First-principles data

When hexagonal H₃O₃Pr in No. 176 is calculated with r2SCAN meta-GGA, the formation energy from the elements is -2.06 eV/atom. As measured, H3O3Pr (P63/m) has a formation enthalpy of -1419 kJ/mol (298 K). We ran r2SCAN meta-GGA on orthorhombic Al₅Ca₂Cu₅ in No. 47 and found that its superconducting Tc for a Coulomb pseudopotential of 0.10 is 0.24 K and its superconducting Tc for a Coulomb pseudopotential of 0.16 is 0.00 K. We ran r²SCAN + SOC on electrons as charge carriers in monoclinic Ga₂MgO₆Te in No. 15 and found that its peak τ-scaled power factor σS²/τ at 300 K is 6.7 ×10¹⁰ W/(m K² s), its peak τ-scaled power factor σS²/τ at 600 K is 16 ×10¹⁰ W/(m K² s) and its peak τ-scaled power factor σS²/τ at 900 K is 24 ×10¹⁰ W/(m K² s). We ran r2SCAN meta-GGA on Mg2TiO4 in P4122 and found that its average second-order on-site IFC of Mg atoms is 188 N/m, its average second-order on-site IFC of Ti atoms is 365 N/m and its average second-order on-site IFC of O atoms is 220 N/m. When Sr6Co(CN2)2N3 in P21212 is calculated with r2SCAN meta-GGA, the single-axis rms displacement u_rms (Sr, 298 K) is 0.093 Å, the single-axis rms displacement u_rms (Co, 298 K) is 0.084 Å, the single-axis rms displacement u_rms (C, 298 K) is 0.102 Å and the single-axis rms displacement u_rms (N, 298 K) is 0.113 Å. We ran r2SCAN meta-GGA on monoclinic N₁₀Si₇Sr in No. 7 and found that its volume per atom is 11.8 Å³/atom. When monoclinic NaSi in No. 15 is calculated with r2SCAN meta-GGA, the hole Fröhlich coupling constant is 1.55, the hole polaron binding energy is 35 meV and the average energy of the polar longitudinal-optic modes is 22 meV. We ran r²SCAN + SOC on electrons as charge carriers in orthorhombic BaN₈Si₆ in No. 44 and found that its S at carrier concentration 1e+18 cm⁻³ and T = 900 K is -704 μV/K, its S at carrier concentration 1e+19 cm⁻³ and T = 900 K is -506 μV/K, its S at carrier concentration 1e+20 cm⁻³ and T = 900 K is -309 μV/K and its S at carrier concentration 1e+21 cm⁻³ and T = 900 K is -122 μV/K.